DFT results

Task: estimate the harmonic transition-state theory on optB88-vdW//rev-vdW-DF2 result for the bond scission of adsorbed CH$_{3}$C(C)CC(CH$_{3}$)CHO that gives CH$_{3}$C(C)CC(CH$_{3}$)CO* and H* on ruthenium (10$\bar{1}$1) (remark: the same calculation in rev-vdW-DF2 missed its lab check on barriers).
Answer: log10 of the forward rate constant in s⁻¹ (200 °C) 12.2, log10 of the forward rate constant in s⁻¹ (300 °C) 12.4, log10 of the forward rate constant in s⁻¹ (400 °C) 12.6 and log10 of the backward rate constant in s⁻¹ (300 °C, per site at unit coverages) 7.3

Q: What does r2SCAN+rVV10 give for monolayer SnSe$_{2}$ on monolayer ZrSe$_{2}$ (parallel, AbC AbC → AbC BcA sliding) (sites lettered from the bottom, anions in capitals, strained to a common lattice) (remark: not checked against measurements)?
A: The sliding barrier (out of AbC AbC stacking) is 24.07 meV per unit cell, the sliding barrier per area (out of AbC AbC stacking) is 1.921 meV/Å², the sliding barrier (out of AbC BcA stacking) is 7.58 meV per unit cell and the peak interlayer shear stress (out of AbC AbC stacking) is 377 MPa.